formula	case	functional	remark	O 1s XPS binding energy shift (initial-state approximation) referenced to the mean of all O sites in the defect-free film [eV]	initial-state O 1s core-level shift (CLS) from the same atom's binding energy in the pristine structure [eV]
amorphous InGaZnO4 cooled from the melt at 3 K/ps	O atom (bonded to 2 In, 1 Ga and 1 Zn; 3.03 Å from the defect) at interstitial H (charge -1; as H on metal; nearest metals Zn at 1.5 Å, Ga at 2.5 Å, Ga at 2.7 Å, In at 2.9 Å and Ga at 3.0 Å)	DFT (r2SCAN)	not checked against measurements; a learned potential made the glass; usually not the lowest form at this charge; includes a lasting rearrangement of the glass; without the cell's charged background, about 0.2 eV higher per unit of positive charge; with the core hole its sign may differ	0.37	0.19